Calculated properties

We ran r2SCAN on cubic CCrMnTi$_{3}$V (F$\bar{4}$3m, No. 216) and found that its shear modulus G is 83 GPa and its elastic modulus (E) is 205 GPa.
When cubic BaLuO$_{6}$RbTe (F$\bar{4}$3m, No. 216) is calculated with r2SCAN, the shear modulus G is 93 GPa and the elastic modulus (E) is 229 GPa.
When tetragonal Al$_{2}$As$_{2}$GaLiSe$_{2}$ (P$\bar{4}$m2, No. 115) is calculated with r2SCAN, the shear modulus G is 29 GPa and the elastic modulus (E) is 74 GPa.
We ran r²SCAN+rVV10 on Pd3Hg5Te (Ima2) and found that its shear modulus G is 25 GPa and its elastic modulus (E) is 70 GPa.
When fluorite-type nickel disilicide is calculated with r2SCAN, the shear modulus G is 58 GPa and the elastic modulus (E) is 156 GPa.
When rock-salt calcium telluride is calculated with r2SCAN, the shear modulus G is 26 GPa and the elastic modulus (E) is 65 GPa.
When cubic H$_{6}$K$_{2}$LiMn (Fm$\bar{3}$m, No. 225) is calculated with r2SCAN, the shear modulus G is 21 GPa and the elastic modulus (E) is 51 GPa.
When hexagonal CaMg$_{4}$Te$_{5}$ (P6$_{3}$/mmc, No. 194) is calculated with r²SCAN+rVV10, the shear modulus G is 26 GPa and the elastic modulus (E) is 65 GPa.
We ran r²SCAN+U on orthorhombic Cs$_{5}$Fe$_{3}$O$_{6}$ (P2$_{1}$2$_{1}$2$_{1}$, No. 19) and found that its shear modulus G is 9 GPa and its elastic modulus (E) is 24 GPa.
We ran r2SCAN on chalcopyrite beryllium silicon nitride and found that its shear modulus G is 188 GPa and its elastic modulus (E) is 447 GPa.
When Na4LiH5 (Immm) is calculated with r2SCAN, the shear modulus G is 23 GPa and the elastic modulus (E) is 53 GPa.
We ran r²SCAN+U on orthorhombic CsFeO$_{2}$ (P2$_{1}$2$_{1}$2$_{1}$, No. 19) and found that its shear modulus G is 25 GPa and its elastic modulus (E) is 64 GPa.
When orthorhombic bismuth selenide (Fddd, No. 70) is calculated with r²SCAN+rVV10, the shear modulus G is 19 GPa and the elastic modulus (E) is 47 GPa. As measured, Bi2Se3 (R-3m) has a Young's modulus of 110.2 GPa (Se-deficient, Bi-rich, c-axis-oriented film on InP(111), nanoindentation).
When orthorhombic CoLiPb$_{10}$Pd$_{10}$Zr$_{10}$ (C222, No. 21) is calculated with PBEsol, the shear modulus G is 47 GPa and the elastic modulus (E) is 125 GPa.
When tetragonal BeIn$_{2}$O$_{4}$ (I4/mmm, No. 139) (non-spin-polarized) is calculated with r2SCAN, the shear modulus G is 78.2 GPa and the elastic modulus (E) is 208 GPa.
When monoclinic MgNi$_{3}$P$_{2}$ (C2/m, No. 12) is calculated with r2SCAN, the shear modulus G is 65 GPa and the elastic modulus (E) is 171 GPa.
When cubic GeRu$_{2}$Sc (Fm$\bar{3}$m, No. 225) is calculated with r2SCAN, the shear modulus G is 82.1 GPa and the elastic modulus (E) is 217 GPa.
We ran r2SCAN on NaAgSc2Se4 (R-3m) and found that its shear modulus G is 20 GPa and its elastic modulus (E) is 54 GPa.
When monoclinic AgH$_{2}$O$_{4}$Sb (P2$_{1}$/c, No. 14) is calculated with r²SCAN+rVV10, the shear modulus G is 43 GPa and the elastic modulus (E) is 112 GPa.
When trigonal IrO$_{6}$Pt$_{2}$ (P$\bar{3}$1m, No. 162) is calculated with r²SCAN+rVV10, the shear modulus G is 60 GPa and the elastic modulus (E) is 149 GPa.
We ran r2SCAN on tetragonal As$_{2}$Ca$_{3}$Fe$_{2}$La$_{2}$N$_{6}$Nb$_{2}$S (I4/mmm, No. 139) and found that its shear modulus G is 60 GPa and its elastic modulus (E) is 149 GPa.
We ran r2SCAN on tetragonal silver aluminum sulfide (P$\bar{4}$m2, No. 115) and found that its shear modulus G is 22 GPa and its elastic modulus (E) is 59 GPa.
When orthorhombic CoMn$_{2}$Rh (Immm, No. 71) is calculated with r2SCAN, the shear modulus G is 88 GPa and the elastic modulus (E) is 219 GPa.
We ran r2SCAN on cubic Co$_{8}$Mn$_{4}$Si$_{3}$Ti (Pm$\bar{3}$m, No. 221) and found that its shear modulus G is 123 GPa and its elastic modulus (E) is 312 GPa.